* trigonal BiBr3 (bismuth(III) bromide) in P-31m, No. 162, substitutional Te on the Br site (TeBr), 5.56% Te doping: PBE+D3(BJ) a-axis lattice constant 7.173 Å, unit-cell parameter c 6.335 Å, average distance from the dopant site to its 2 nearest neighbors 3.035 Å, per-atom volume change ΔV/V_0 -0.162 %